Simulation summary

Calculations on the Li-Rh-Pb compound Li2RhPb (F-43m, no. 216) with DFT (r2SCAN) yield a formation energy of -0.34 eV per atom.
Calculations on ThTe2Br2 (C2/m, no. 12) with rev-vdW-DF2 yield a formation energy of -1.24 eV per atom.
With DFT (r2SCAN), we obtain for the lithium magnesium germanide Li2Mg3Ge2 (Ibam, no. 72) a formation energy of -0.35 eV per atom.
With r²SCAN+rVV10, we obtain for ordered Mg0.8Cd0.2S (R-3m, no. 166) a formation energy of -1.50 eV per atom.
Calculations on the thallium thorium chloride Tl2ThCl6 (P21/c, no. 14) with DFT (PBE) yield a formation energy of -1.75 eV per atom.
With r²SCAN+D4, we obtain for CN2S2Cl2 (P2/c, no. 13) a formation energy of 0.07 eV per atom.
Calculations on the calcium cobalt nickel boride Ca2Co3Ni3B4 (P6/mmm, no. 191) with DFT (r2SCAN) yield a formation energy of -0.27 eV per atom.
With DFT (PBE), we obtain for LiGaSn (F-43m) a formation energy of -0.21 eV per atom.
Calculations on indium trichloride (R-3c, no. 167) (nonmagnetic calculation) with DFT (r2SCAN) yield a formation energy of -1.32 eV per atom. In the lab, InCl3 (C2/m) shows a formation enthalpy of -128.4 kcal/mol (298 K).
Calculations on TiVSb (P-3m1) with DFT (PBE) yield a formation energy of -0.19 eV per atom.
With r²SCAN+rVV10, we obtain for Th2GeSiF16 (Pm) a formation energy of -3.68 eV per atom.
With DFT (PBE), we obtain for the cesium rubidium selenide CsRbSe (P4/nmm, no. 129) a formation energy of -1.07 eV per atom.